reaction Al(CH3)3* → Al(CH3)2* + CH3* on the Al/Co termination of CoAl(110) precovered by CH2CHCH2 at 3.3 per nm², in-plane cell area 0.91 nm²
functional: RPBE//rev-vdW-DF2
remark: only an estimate, as no saddle converged; DFT didn't follow the whole path; the clean surface's value is doubtful
energy of the transition state less that on the clean surface, both relative to the gas: 1.38 eV

reaction Ir(MeCp)(cod)* → Ir(cod)* + (MeCp)* on Ir(211) precovered with 5.5 H per nm², 1.82 nm² cell, cod: 1,5-cyclooctadiene
functional: optB88-vdW//rev-vdW-DF2
remark: the same calculation in rev-vdW-DF2 missed its lab check on clean surfaces' barriers; it binds differently on the clean surface
energy of the transition state less that on the clean surface, both relative to the gas: 0.87 eV

reaction Ni(CH2CHCH2)(Cp)* → Ni(CH2CHCH2)* + (Cp)* on Ni/Si-terminated NiSi(111) precovered with 2.6 N(CH3)2 per nm², in-plane cell area 1.16 nm²
functional: RPBE//rev-vdW-DF2
remark: the barrier may be too high, as the path starts above the reactants' lowest state; the layer rearranges into a higher form than its reference, and a lower one may exist; the clean surface was searched harder than the layer; it binds differently on the clean surface; the clean surface's value is doubtful
energy of the transition state less that on the clean surface, both relative to the gas: 1.92 eV

the reaction WOF4* → WF4* + O* on Si-terminated tetragonal WSi2(112) precovered with 7.2 H per nm², 1.24 nm² cell
functional: optB88-vdW//rev-vdW-DF2
remark: the same calculation in rev-vdW-DF2 missed its lab check on clean surfaces' barriers; DFT didn't follow the whole path; it binds differently on the clean surface; the clean surface's value is doubtful
energy of the transition state less that on the clean surface, both relative to the gas: -0.05 eV

reaction Cu(acac)2* → Cu(acac)* + acac* on Al-terminated θ-CuAl2(001) precovered with 1.6 acac per nm², 1.83 nm² cell, acac: acetylacetonate
functional: RPBE//rev-vdW-DF2
remark: the saddle has no imaginary mode on a rigid slab; the surface itself rearranges; the layer rearranges into a higher form than its reference, and a lower one may exist; the saddle is mainly another motion than the bond's breaking; the clean surface's value is doubtful; the top lies below the separated reactants or products
energy of the transition state less that on the clean surface, both relative to the gas: 1.18 eV

reaction Ru(acac)2(CO)2* → Ru(acac)2(CO)* + CO* on Al-terminated RuAl(100) precovered with 14.9 Al per nm², 1.61 nm² cell, acac: acetylacetonate
functional: rev-vdW-DF2
remark: this method missed its lab check on clean surfaces' barriers; the layer is metastable; the clean surface was searched harder than the layer; it binds differently on the clean surface
energy of the transition state less that on the clean surface, both relative to the gas: 1.64 eV

the reaction Si2Cl6* → SiCl2SiCl3* + Cl* on Si-terminated IrSi(011) (axes b < a < c) precovered with 5.1 F per nm², 1.57 nm² cell
functional: RPBE//rev-vdW-DF2
remark: the saddle has no imaginary mode on a rigid slab; it binds differently on the clean surface
energy of the transition state less that on the clean surface, both relative to the gas: 1.55 eV

the reaction Si3H8* → SiH3SiH2SiH2* + H* on Co/Si-terminated CoSi(100) precovered with 3.2 Me-amd per nm², 1.56 nm² cell, Me-amd: N,N'-dimethylacetamidinate
functional: rev-vdW-DF2
remark: this method missed its lab check on clean surfaces' barriers; the layer has a lower arrangement that the search missed; the clean surface's cell may differ in width; the clean surface's value is doubtful
energy of the transition state less that on the clean surface, both relative to the gas: 2.89 eV

N2H4* decomposition to 2 NH2* on the acetylacetonate-covered Mo(321) surface (1.8 ligands/nm²), 1.67 nm² cell, acac: acetylacetonate
functional: rev-vdW-DF2
remark: this method missed its lab check on clean surfaces' barriers; the layer has a lower arrangement that the search missed; the clean surface's cell may differ in width
energy of the transition state less that on the clean surface, both relative to the gas: 0.11 eV

reaction Rh(acac)(cod)* → Rh(cyclo[CCH2CH2CHCHCH2CH2CH])(acac)* + H* on Rh(211) precovered with 11.2 B per nm², 1.78 nm² cell, acac: acetylacetonate, cod: 1,5-cyclooctadiene
functional: RPBE//rev-vdW-DF2
remark: the clean surface was searched harder than the layer; it binds differently on the clean surface
energy of the transition state less that on the clean surface, both relative to the gas: 1.04 eV

cleavage of AlCl3* into AlCl2* and Cl* on the (111) face of Al/Sc-terminated Al3Sc predosed with 2.5 acac per square nanometre, 2.03 nm² cell, acac: acetylacetonate
functional: optB88-vdW//rev-vdW-DF2
remark: the same calculation in rev-vdW-DF2 missed its lab check on clean surfaces' barriers; the barrier may be too high, as the path starts above the reactants' lowest state; the clean surface's cell may differ in width
energy of the transition state less that on the clean surface, both relative to the gas: 0.33 eV

the reaction SiH3CH3* → SiH2CH3* + H* on Si-terminated PtSi(011) (axes b < a < c) precovered with 15.8 Si per nm², 1.58 nm² cell
functional: r²SCAN+rVV10//rev-vdW-DF2
remark: the same calculation in rev-vdW-DF2 missed its lab check on clean surfaces' barriers; the surface itself rearranges; the search may have missed a lower arrangement of the layer; it binds differently on the clean surface
energy of the transition state less that on the clean surface, both relative to the gas: 0.45 eV

elementary step Al(CH3)2Cl* → Al(CH3)Cl* + CH3* on RhAl(110) (Al/Rh termination) precovered with 7.9 CH3 per nm², in-plane cell area 1.01 nm²
functional: optB88-vdW//rev-vdW-DF2
remark: the same calculation in rev-vdW-DF2 missed its lab check on clean surfaces' barriers; it binds differently on the clean surface
energy of the transition state less that on the clean surface, both relative to the gas: 3.64 eV

the reaction Ta(CH3)3Cl2* → Ta(CH3)2Cl2* + CH3* on Si-terminated TaSi2(10-12) precovered with 7.9 Cl per nm², 1.53 nm² cell
functional: r²SCAN+rVV10//rev-vdW-DF2
remark: the same calculation in rev-vdW-DF2 missed its lab check on clean surfaces' barriers; the surface itself rearranges; counts from the reactant's rearranged layer; the top may be too high, as its layer is in a higher form than the reactant's; may include a further rebuilding of the surface; DFT didn't follow the whole path; it binds differently on the clean surface
energy of the transition state less that on the clean surface, both relative to the gas: 1.51 eV

reaction Ru(MeCp)2* + O* → Ru(MeCp)* + cyclo[C(CH3)(O)CHCHCHCH]* on Ru(0001) precovered with 7.5 O per nm², in-plane cell area 1.59 nm²
functional: RPBE//rev-vdW-DF2
remark: only an estimate, as no saddle converged; the clean surface's cell may differ in width; the clean surface's value is doubtful; it binds differently on the clean surface
energy of the transition state less that on the clean surface, both relative to the gas: 2.71 eV

reaction H2* → 2 H* on Si-terminated MnP-type RhSi(011) (axes b < a < c) precovered with 8.8 Cl per nm², in-plane cell area 1.58 nm²
functional: rev-vdW-DF2
remark: this method missed its lab check on clean surfaces' barriers; it binds differently on the clean surface
energy of the transition state less that on the clean surface, both relative to the gas: -0.23 eV

decomposition of AlH(CH3)2* to AlH(CH3)* + CH3* on amidinate-covered Al/Ni-terminated NiAl(110) at 1.2 iPr-amd/nm², 1.64 nm² cell, iPr-amd: N,N'-diisopropylacetamidinate
functional: rev-vdW-DF2
remark: this method missed its lab check on clean surfaces' barriers; the clean surface's cell may differ in width
energy of the transition state less that on the clean surface, both relative to the gas: 0.12 eV

splitting of surface-bound SiHCl3 into adsorbed SiHCl2 and one chlorine adatom on the silicon-terminated (110) face of Mo3Si precovered with 5.9 iodine atoms per square nanometer, in-plane cell area 1.35 nm²
functional: r²SCAN+rVV10//rev-vdW-DF2
remark: the same calculation in rev-vdW-DF2 missed its lab check on clean surfaces' barriers; the layer rearranges into a higher form than its reference, and a lower one may exist; only an estimate, as no saddle converged; it binds differently on the clean surface; the clean surface's value is doubtful
energy of the transition state less that on the clean surface, both relative to the gas: 2.39 eV

SiH2I2* → SiHI2* + H* on the Si-terminated tetragonal MoSi2(112) surface with 9.7 CO/nm² preadsorbed, in-plane cell area 1.24 nm²
functional: r²SCAN+rVV10//rev-vdW-DF2
remark: the same calculation in rev-vdW-DF2 missed its lab check on clean surfaces' barriers; the layer has a lower arrangement that the search missed; the surface itself rearranges; counts from the reactant's rearranged layer; the top may be too high, as its layer is in a higher form than the reactant's; may include a further rebuilding of the surface; the clean surface was searched harder than the layer; it binds differently on the clean surface
energy of the transition state less that on the clean surface, both relative to the gas: 3.59 eV

SiH2Cl2(ads) → SiH2Cl(ads) + Cl(ads) on Si-terminated CoSi2(111), iPr-dad-precovered at 0.7 nm⁻², 1.49 nm² cell, iPr-dad: 1,4-diisopropyl-1,4-diazabutadiene
functional: RPBE//rev-vdW-DF2
remark: the clean surface was searched harder than the layer; the clean surface's cell may differ in width; it binds differently on the clean surface
energy of the transition state less that on the clean surface, both relative to the gas: -0.21 eV

reaction Al(C2H5)* → Al* + C2H5* on Al-terminated Al3Ti(110) precovered with 10.7 C per nm², in-plane cell area 1.4 nm²
functional: rev-vdW-DF2
remark: this method missed its lab check on clean surfaces' barriers; the layer has a lower arrangement that the search missed; the surface itself rearranges; may include a further rebuilding of the surface
energy of the transition state less that on the clean surface, both relative to the gas: -1.33 eV

reaction SiHCl3* → SiCl3* + H* on Si-terminated C54-TiSi2(111) precovered with 3.9 (Cp) per nm², in-plane cell area 1.82 nm²
functional: rev-vdW-DF2
remark: this method missed its lab check on clean surfaces' barriers; the layer has a lower arrangement that the search missed; DFT didn't follow the whole path; the saddle is mainly another motion than the bond's breaking; the clean surface's cell may differ in width; the clean surface's value is doubtful; it binds differently on the clean surface
energy of the transition state less that on the clean surface, both relative to the gas: 1.79 eV